First-principles data

| Formula | Symmetry | System | Functional | Remark | A_iso(¹⁷⁷Hf) [MHz] | Axial hyperfine constant b of hafnium-177 with A∥ = a + 2b [MHz] |
|---|---|---|---|---|---|---|
| monoclinic HfO2 | - | complex of a missing oxygen atom and a missing oxygen atom (VO–VO), charge -1, spin 1/2, on the O site with 4 Hf at a mean 2.20 Å and the O site with 4 Hf at a mean 2.20 Å, about Ci symmetry, nucleus: Hf with 7 O at 2.04 to 2.24 Å, 4.05 Å from the atom with the most spin, mean of 2 alike | PBEsol on HSE06 geometries | hardly checked against measurements for such a metal; the orbital term is left out, and may be large; the isotropic part lacks core polarization | 5.33 | -0.10 |
| HfZrO4 | Pc | vacancy of O next to a vacancy of Zr, polar orthorhombic phase, Hf and Zr in alternate (001) planes, charge -3, spin 1/2, on the O site with 1 Hf and 2 Zr at a mean 2.11 Å, about C1 symmetry, nucleus: Hf with 7 O at 2.04 to 2.25 Å, 6.07 Å from the atom with the most spin | PBEsol on HSE06 geometries | the isotropic part lacks core polarization | 11.6 | 0.25 |